First-principles data

ωB97X-D3(BJ) run on gaseous MoOS2⁺, doublet, rearranged, cation of: oxodisulfidomolybdenum finished: harmonic vibrational frequency of mode 1 of 6 (ascending order) = 136 cm^-1, harmonic vibrational frequency of mode 2 of 6 (ascending order) = 185 cm^-1, harmonic vibrational frequency of mode 3 of 6 (ascending order) = 311 cm^-1, harmonic vibrational frequency of mode 4 of 6 (ascending order) = 391 cm^-1, harmonic vibrational frequency of mode 5 of 6 (ascending order) = 632 cm^-1, harmonic vibrational frequency of mode 6 of 6 (ascending order) = 1123 cm^-1
PBEsol + Boltzmann transport with a constant mean free path run on YCu4Al8 [I4/mmm], r2SCAN structure (remark: the same calculation in r2SCAN missed its lab check) finished: 1/(e·abs(mean RH)) at 295 K = 19.7 ×10²² cm⁻³, μH(295 K) per nm of mean free path = 0.184 cm²/Vs